r2SCAN+rVV10+SOC run on Br1 H1 S1 Tl2(100) surface (P21/m, monoclinic), 12.0 Å thick finished: CBM depth below vacuum = 3.03 eV
HSEsol run on TlCuHfS3 (Cmcm) finished: calculated widest gap in the density of states around EF = 1.602 eV, calculated highest occupied to lowest unoccupied eigenvalue gap = 1.602 eV
DFT-r2SCAN run on hexagonal chromium disilicide, cadmium substituting for silicon (CdSi), Cd doping level: 2.08% finished: unit cell dimension a = 4.391 Å, unit cell dimension c = 6.316 Å, average nearest-neighbor distance at the 10-coordinate dopant site = 2.584 Å, change in average atomic volume = 1.195 %
DFT-HSE06 run on Ca3Pd2Ga3Ge (P-62m), (10-10) surface, 18.8 Å film (remark: doubtful: it includes the strain energy of another functional's geometry) finished: surface formation energy = 0.91 J m-2
HISS run on Mn1 Sn1 Te4 Tl2(100) surface (I-42m, tetragonal), 8.4 Å thick (remark: not the ground state; doubtful: it includes the strain energy of another functional's geometry) finished: surface formation energy = 0.15 J m-2
DFT-PBEsol run on Al4 Co1 Ni1 Pt4 (Amm2, orthorhombic) finished: magnetic moment = 0.02 Bohr magnetons per atom
GAM run on N5 Nb2 Ti1 Zr2 (I4mm, tetragonal), selenium substituting for nitrogen (SeN) (next to 2 Nb and 4 Zr), 1-in-25 replacement finished: electronic density of states near the Fermi level (within about 0.4 eV) = 0.424 states/eV per atom
r2SCAN+D4 run on cubic potassium bismuthate (Pn-3, cubic), neutral potassium vacancy (VK) (3-fold site), supercell size: 60 atoms finished: calculated widest gap in the density of states around EF = 1.206 eV, calculated highest occupied to lowest unoccupied eigenvalue gap = 0.000 eV [observed: undoped KBiO3 (phase not stated): band gap = 2.04 eV]
r2SCAN+rVV10 run on ZrPt3Se5Te3 (P3m1), neutral Se vacancy (site 3 of 5), 36-atom cell finished: electronic density of states near the Fermi level (within about 0.4 eV) = 0.333 states/eV per atom
DFT-PBEsol run on Nb8 Ta1 (I4/mmm, tetragonal), neutral niobium vacancy (VNb) (next to 8 Nb), supercell size: 27 atoms finished: electronic density of states near the Fermi level (within about 0.4 eV) = 1.317 states/eV per atom
DFT-HSE06 run on VNbMo2O10 (P4mm), neutral H interstitial, 28-atom cell finished: electronic density of states near the Fermi level (within about 0.4 eV) = 0.043 states/eV per atom, spin polarisation of the electronic states near the Fermi level = -47.69 %, cell spin magnetic moment = 1 Bohr magnetons, largest local spin magnetic moment μ_spin = 0.748 Bohr magnetons
SOGGA11 run on In5 Pt11 (P2/m, monoclinic), neutral platinum vacancy (VPt) (site 1 of 7), supercell size: 32 atoms finished: electronic density of states near the Fermi level (within about 0.4 eV) = 0.425 states/eV per atom
DFT-r2SCAN run on C1 Hf3 N2 (P4/mmm, tetragonal), tin substituting for hafnium (SnHf) (next to 2 C and 4 N), 1-in-24 replacement (remark: doubtful) finished: ΔE_sub = 6.40 eV
r2SCAN-L run on NbIr7 (Fm-3m), Ag substituting for Ir (next to 12 Ir), 1 in 28 (remark: doubtful: it includes the strain energy of another functional's geometry) finished: ΔE_sub = 1.03 eV
DFT-PBEsol run on Mg1 Ru5 Y6(001) surface (Immm, orthorhombic), 21.6 Å thick finished: work function φ = 3.52 eV
DFT-HSE06 run on Cd2 Hg1 S3(100) surface (Cmc21, orthorhombic), 12.4 Å thick finished: surface formation energy = 0.35 J m-2
optB88-vdW run on Co4 In1 Se8 (F-43m, cubic), tin substituting for indium (SnIn), 1-in-4 replacement (remark: doubtful: it includes the strain energy of another functional's geometry) finished: ΔE_sub = 0.29 eV
DFT-PBEsol run on Fe1 Pd4 (I4/m, tetragonal) finished: electronic density of states near the Fermi level (within about 0.2 eV) = 1.058 states/eV per atom, spin polarisation of the electronic states near the Fermi level = -52.74 %, largest local spin magnetic moment μ_spin = 3.228 Bohr magnetons
PET-OMAD-S+D3(BJ) (machine-learned potential) run on S1 Se2 Te1 Zn4 (Amm2, orthorhombic), neutral zinc vacancy (VZn) (next to 2 S and 2 Se), 32-atom simulation cell, with respect to the elemental phases finished: formation energy = 2.53 eV
MS-B86bl run on tetragonal triuranium silicide(101) surface, 7.3 Å thick finished: calculated VBM–CBM gap = 0.00 eV [observed: bulk U3Si (I4/mcm): band gap = 0 eV (metallic, no gap)]
rVV10 run on Al3 As4 In3 Sb2 (P2, monoclinic), magnesium substituting for indium (MgIn) (next to 2 As and 2 Sb), 1-in-6 replacement (remark: doubtful: it includes the strain energy of another functional's geometry) finished: ΔE_sub = -0.19 eV
v2-sregTM run on Cu1 Rh1 Sb2 Sr1 (P4/nmm, tetragonal) finished: electronic density of states near the Fermi level (within about 0.2 eV) = 0.420 states/eV per atom
DFT-HSE06 run on LaCoBN (P4/nmm), (100) surface, 12.9 Å film (remark: doubtful: it includes the strain energy of another functional's geometry) finished: surface formation energy = 1.93 J m-2
DFT-HSE06 run on As3 Pd2 Sr3(010) surface (Cmcm, orthorhombic), 11.2 Å thick finished: work function φ = 3.43 eV
MS-PBEl run on Ge7Si3C4 (Cm), neutral Ge vacancy (site 3 of 7), 42-atom cell, from the pure elements (remark: doubtful: it includes the strain energy of another functional's geometry) finished: formation energy = 2.22 eV
DFT-PBEsol run on C6 Mn2 N6 Ru1 (P-31m, trigonal) finished: largest local spin magnetic moment μ_spin = 4.180 Bohr magnetons
r2SCAN+D3(BJ) run on Mo1 S2 Se2 W1 (P-6m2, hexagonal), phosphorus substituting for sulfur (PS), 1-in-8 replacement finished: unit cell dimension a = 3.247 Å, unit cell dimension c = 12.48 Å, average nearest-neighbor distance at the 3-coordinate dopant site = 2.419 Å, change in average atomic volume = -0.777 %
DFT-HSE06 run on Zr2V3Ir (R-3m), Mo substituting for V, 1 in 12 finished: ΔE_sub = 0.30 eV
DFT-HSE06 run on Ge1 Si11 Sn2 (P1, triclinic) finished: electronic density of states near the Fermi level (within about 0.4 eV) = 0.085 states/eV per atom
TM run on FeNi2W (P4/mmm) finished: electronic density of states near the Fermi level (within about 0.4 eV) = 0.779 states/eV per atom
HSEsol run on Pd7 V1(100) surface (I4/mmm, tetragonal), 3.9 Å thick finished: calculated VBM–CBM gap = 0.00 eV
r2SCAN+D3(BJ) run on SrYCuSe3 (Cmcm) finished: mean high-frequency relative permittivity = 6.788, static refractive index n(0) averaged over directions = 2.605